Calculated properties

- MoNaOCl5 (P1): r2SCAN+rVV10 volume 24.4 Å³ per atom
- MnThO3 (Pnma): r2SCAN+U magnetic moment 0.00 μB per atom
- NaPF6 (R3), gap: HSE06: the Bethe-Salpeter equation (on r2SCAN's bands) binding energy of the lowest singlet exciton by the Bethe-Salpeter equation 2.833 eV, height of the first bright exciton above the lowest singlet 930 meV, total oscillator strength of the first bright exciton 0.33 per nm³, height of the lowest singlet exciton above the lowest triplet 337.8 meV
- Ti2Ni3Sn2 (P-4m2): PBE density 7.65 g/cm³, energy above competing phases 59 meV/atom, cohesive energy 4.89 eV/atom, states at Fermi level 0.62 per eV per atom